{"compound": "Rh4Sc", "space_group": "C2/m", "method": "r2SCAN+SOC", "density of states within about 0.4 eV of the Fermi level [states/eV per atom]": 0.988}
{"compound": "PrCu2Sn2", "space_group": "P4/nmm", "system": "(100) surface, 4.4 Å film", "method": "DFT (PBEsol)", "magnetic moment [μB/atom]": 0.45}
{"compound": "Y3N2", "space_group": "R-3m", "method": "HSE06 hybrid DFT", "density of states within about 0.4 eV of the Fermi level [states/eV per atom]": 0.472}
{"compound": "(100) GaTlSe2 surface", "space_group": "I4/mcm", "system": "d_slab = 11.9 Å", "method": "HSE06 hybrid DFT", "electron affinity [eV]": 4.93}
{"compound": "Ga5Rh6Sc", "space_group": "C2/m", "method": "HSE06 hybrid DFT", "density of states within about 0.4 eV of the Fermi level [states/eV per atom]": 0.246}
{"compound": "In4CdSb4Se", "space_group": "Cm", "method": "optPBE-vdW", "volume [Å³/atom]": 35.8}
{"compound": "(110) VKCl6 surface", "space_group": "F-43m", "system": "d_slab = 17.0 Å", "method": "r2SCAN meta-GGA", "surface energy [J/m2]": 0.06}
{"compound": "Ni8PdAgSr2", "space_group": "P-6m2", "method": "DFT (PBEsol)", "density of states within about 0.4 eV of the Fermi level [states/eV per atom]": 1.197, "spin polarisation near the Fermi level [%]": -39.31, "largest spin moment on one atom [μB]": 0.504}